{"formula": "PbAs₂O₆", "sg": "P3̄1m", "case": "substitutional Cl on the O site (Cl_O)", "xc": "r2SCAN with HSE06 band edges", "remark": "further charges may be stable", "charge-state transition level (1+/1-) referenced to the VBM [eV]": 2.67, "charge-state transition level (1+/1-) under the CBM [eV]": 1.19}